Calculated properties

We ran HSE06 on r2SCAN+rVV10 geometries on a two-quintuple-layer α-In2Se3 slab with stacking sequence AbBcA-BaCcB and both tetrahedral sides turned away from the van der Waals gap (sites lettered from the bottom, anions in capitals, in an applied vertical field D/ε0, positive upward, atoms held fixed) (remark: not checked against measurements) and found that its calculated band gap at -2 V/nm is 1.222 eV, its calculated band gap at 0 V/nm is 1.369 eV and its calculated band gap at 2 V/nm is 1.236 eV.

We ran HSE06 on r2SCAN+rVV10 geometries on an AbA CaC-stacked parallel heterobilayer of WS2 atop MoS2 (sites lettered from the bottom, anions in capitals, strained to a common lattice, in an applied vertical field D/ε0, positive upward, atoms held fixed) (remark: not checked against measurements) and found that its calculated band gap at -2 V/nm is 1.776 eV, its calculated band gap at 0 V/nm is 1.648 eV and its calculated band gap at 2 V/nm is 1.487 eV.

We ran HSE06 on r2SCAN+rVV10 geometries on an α-In2Se3-type monolayer of Ga2S3 in its polar form (the polar form is taken with its fourfold metal below and sixfold above, in an applied vertical field D/ε0, positive upward, atoms held fixed) (remark: not checked against measurements) and found that its calculated band gap at -2 V/nm is 2.787 eV, its calculated band gap at 0 V/nm is 2.755 eV and its calculated band gap at 2 V/nm is 2.696 eV.

We ran LDA on 4L MoSe2 (AbA/BcB/CaC/AbA) (sites lettered from the bottom, anions in capitals, in an applied vertical field D/ε0, positive upward, atoms held fixed) (remark: not checked against measurements) and found that its calculated band gap at -2 V/nm is 0.827 eV, its calculated band gap at -1 V/nm is 0.863 eV, its calculated band gap at -0.4 V/nm is 0.850 eV, its calculated band gap at 0 V/nm is 0.828 eV, its calculated band gap at 0.4 V/nm is 0.796 eV and its calculated band gap at 1 V/nm is 0.736 eV.

We ran HSE06 on r2SCAN+rVV10 geometries on parallel bilayer GaS with AbbA BccB stacking (sites lettered from the bottom, anions in capitals, in an applied vertical field D/ε0, positive upward, atoms held fixed) (remark: not checked against measurements) and found that its calculated band gap at -2 V/nm is 2.709 eV, its calculated band gap at 0 V/nm is 2.857 eV and its calculated band gap at 2 V/nm is 2.709 eV.

We ran r2SCAN+rVV10 on double-layer WSSe with AbA BcB stacking order and Se-terminated outer surfaces (planes Se, W, S, S, W, Se) (sites lettered from the bottom, anions in capitals, in an applied vertical field D/ε0, positive upward, atoms held fixed) (remark: not checked against measurements) and found that its calculated band gap at -2 V/nm is 1.199 eV, its calculated band gap at -1 V/nm is 1.259 eV, its calculated band gap at -0.4 V/nm is 1.278 eV, its calculated band gap at 0 V/nm is 1.255 eV, its calculated band gap at 0.4 V/nm is 1.230 eV and its calculated band gap at 1 V/nm is 1.193 eV.

We ran LDA on an α-In2Se3-like In2S3 homobilayer in AcBbA BcCaB registry (bottom layer tetrahedral side up, top layer tetrahedral side down) (sites lettered from the bottom, anions in capitals, in an applied vertical field D/ε0, positive upward, atoms held fixed) (remark: not checked against measurements) and found that its calculated band gap at -2 V/nm is 0.735 eV, its calculated band gap at -1 V/nm is 0.827 eV, its calculated band gap at -0.4 V/nm is 0.881 eV, its calculated band gap at 0 V/nm is 0.915 eV, its calculated band gap at 0.4 V/nm is 0.892 eV and its calculated band gap at 1 V/nm is 0.841 eV.

We ran LDA on an antiparallel bilayer of PtS2 in AbC AcB stacking (sites lettered from the bottom, anions in capitals, in an applied vertical field D/ε0, positive upward, atoms held fixed) (remark: not checked against measurements) and found that its calculated band gap at -2 V/nm is 0.899 eV, its calculated band gap at -1 V/nm is 0.908 eV, its calculated band gap at -0.4 V/nm is 0.913 eV, its calculated band gap at 0 V/nm is 0.916 eV, its calculated band gap at 0.4 V/nm is 0.918 eV and its calculated band gap at 1 V/nm is 0.921 eV.

We ran HSE06 on r2SCAN+rVV10 geometries on a parallel-stacked MoSe2-on-WSe2 heterobilayer in the AbA BcB configuration (sites lettered from the bottom, anions in capitals, strained to a common lattice, in an applied vertical field D/ε0, positive upward, atoms held fixed) (remark: not checked against measurements) and found that its calculated band gap at -2 V/nm is 1.534 eV, its calculated band gap at 0 V/nm is 1.712 eV and its calculated band gap at 2 V/nm is 1.826 eV.